Computed values

amorphous-phase Ga2O3, Ga atom (bonded to 5 O; 3.05 Å from the defect) at an O vacancy holding one H (charge +1; as H on metal; the missing O was bonded to 3 Ga; nearest metals Ga at 1.8 Å, Ga at 2.0 Å, Ga at 2.3 Å, Ga at 3.1 Å and Ga at 3.2 Å) by r²SCAN (remark: such values missed their lab check; a learned potential made the glass) => quadrupole coupling C_Q of ⁷¹Ga -13.0 MHz, field-gradient asymmetry η 0.78
electron ionization of gaseous SnH(SiH3) with neutral loss of SnH to leave SiH3⁺ and 2 free electrons by PBE0-D3(BJ)//ωB97X-D3(BJ) (remark: not checked against measurements) => thermochemical threshold energy at 0 K 10.39 eV
amorphous-phase InGaZnO4, O atom (neighbours Zn at 1.97 Å (which has 4 O), Zn at 2.04 Å (3 O), Zn at 2.07 Å (4 O), In at 2.13 Å (5 O); 2.78 Å from the defect) at an O vacancy (charge 0; the missing O was bonded to 1 Ga and 2 Zn; nearest metals Zn at 1.6 Å, Ga at 1.7 Å, Zn at 1.8 Å, Zn at 2.7 Å and Zn at 3.3 Å), broadening = 1 eV, energy calibrated to expt. ZnO peak by LAK with a full core hole on r2SCAN geometries (remark: such values missed their lab check; a learned potential made the glass) => onset of the O K-edge absorption (where the cross-section reaches 0.25 Mb) 532.04 eV, centroid of the O K-edge absorption (over 528 to 548 eV) 538.32 eV, peak energy of the O K-edge absorption (1st of 5 peaks) 533.4 eV, peak energy of the O K-edge absorption (2nd of 5 peaks) 534.7 eV, peak energy of the O K-edge absorption (3rd of 5 peaks) 537.1 eV, peak energy of the O K-edge absorption (4th of 5 peaks) 544.0 eV
amorphous indium gallium zinc oxide with an atomic ratio of In:Ga:Zn = 2:3:1, O atom (bonded to 2 In and 1 Ga; 2.24 Å from the defect) at an O vacancy holding two H (charge 0; as two H on metals; the missing O was bonded to 2 In, 1 Ga and 1 Zn; nearest metals In at 1.8 Å, Ga at 2.1 Å, Zn at 2.4 Å, In at 2.4 Å and In at 3.4 Å) by r²SCAN (remark: such values missed their lab check; a learned potential made the glass) => quadrupole coupling C_Q of ¹⁷O 5.03 MHz, field-gradient asymmetry η 0.54